At the SevenNet-l3i5 (machine-learned potential) level, Sr2NiCuP2 [P-6m2, no. 187] shows a mean atomic volume of 20.5 A^3/atom. At the r2SCAN meta-GGA level, NiCu2 [I4/mmm, no. 139] shows a mean atomic volume of 11.0 A^3/atom. At the r2SCAN meta-GGA level, ScRu2P2 [I4/mmm] shows a bulk resistivity at room temperature of 20.8 uOhm cm. At the r2SCAN meta-GGA level, Sc2HfO5 [Cmcm] shows a mean atomic volume of 13.4 A^3/atom. According to MACE-MPA-0 (machine-learned potential), LiCuGa2O4 [P-6m2, no. 187] has a mean atomic volume of 11.3 A^3/atom. At the rVV10 level, RbTaSCl4 [C2, no. 5] shows a Debye temperature from elastic wave velocities of 160.7 K. According to PBEsol+SOC, nickel oxide [R-3m, no. 166] (-2% [1-100] uniaxial strain) has a largest atomic spin magnetic moment of 1.255 μ_B and a largest magnitude of the atomic orbital moment μL of 0.120 μ_B. When unstrained NiO (rhombohedral, R-3m) is measured, the ordered moment is 2 μB (for Ni, neutron diffraction). At the DFT (PBEsol) level, MgBeGe2As2P2 [C2, no. 5] (remark: doubtful) shows a static εr of 13.9.